Computed values

Bi2Sb2Se3Te3 (space group Cm)
functional: PBE+D3(BJ)
length of lattice vector a: 7.286 Å
b lattice parameter: 4.206 Å
c: 19.58 Å
calculated density: 7.147 g/cc
⟨d_NN⟩: 2.978 Å
average distance d_avg from Te to the 3 nearest atoms: 3.003 Å

WMoAs2I2, two-dimensional crystal
functional: DFT (LDA)
length of lattice vector a: 3.385 Å
b lattice parameter: 6.076 Å
⟨d_NN⟩: 2.613 Å
out-of-plane distance between the outermost atoms: 10.23 Å
average distance d_avg from W to the 8 nearest atoms: 2.705 Å